First-principles data

Compound  Space group  Functional  Result
double perovskite LiSm2OsO6  -  DFT (r2SCAN)  nearest neighbours (Os–O) 1.96 Å; nearest neighbours (Li–O) 2.05 Å; nearest neighbours (Sm–O) 2.31 Å
YScWO6 (yttrium scandium tungsten oxide)  P-31c  DFT (r2SCAN)  nearest neighbours (W–O) 1.92 Å; nearest neighbours (Sc–O) 2.09 Å; nearest neighbours (Y–O) 2.30 Å
LiYSe2 (lithium yttrium selenide)  R-3m  DFT (r2SCAN)  nearest neighbours (Li–Se) 2.85 Å; nearest neighbours (Y–Se) 2.86 Å
Cu8O7 (copper oxide)  Cm  DFT (r2SCAN)  nearest neighbours (Cu–O) 1.84 Å
PtAuF6 (platinum gold fluoride)  P-1  DFT (r2SCAN)  nearest neighbours (Pt–F) 1.91 Å; nearest neighbours (Au–F) 2.10 Å
Sr3LaMnCrO8  Amm2  r²SCAN+U  nearest neighbours (Mn–O) 1.88 Å; nearest neighbours (Cr–O) 1.95 Å; nearest neighbours (La–O) 2.38 Å; nearest neighbours (Sr–O) 2.45 Å
ordered MgSnAs0.5P1.5  C2  r²SCAN+rVV10  nearest neighbours (Sn–P) 2.52 Å; nearest neighbours (Mg–P) 2.53 Å; nearest neighbours (Sn–As) 2.59 Å
NiAsO4  I41md  r²SCAN+U  nearest neighbours (As–O) 1.78 Å; nearest neighbours (Ni–O) 1.87 Å
CaBiO2Cl  P2_1/m  DFT (r2SCAN)  nearest neighbours (Bi–O) 2.08 Å; nearest neighbours (Ca–O) 2.30 Å; nearest neighbours (Ca–Cl) 2.80 Å
Li3CaMnN3 (lithium calcium manganese nitride)  R-3  DFT (r2SCAN)  nearest neighbours (Mn–N) 1.75 Å; nearest neighbours (Li–N) 1.99 Å; nearest neighbours (Ca–N) 2.50 Å
AgInP2Se6  P-31c  r²SCAN+rVV10  nearest neighbours (P–Se) 2.19 Å; nearest neighbours (In–Se) 2.78 Å; nearest neighbours (Ag–Se) 2.86 Å
Rb2Be2Si2O7  Pnn2  DFT (r2SCAN)  nearest neighbours (Be–O) 1.53 Å; nearest neighbours (Si–O) 1.61 Å; nearest neighbours (Rb–O) 2.86 Å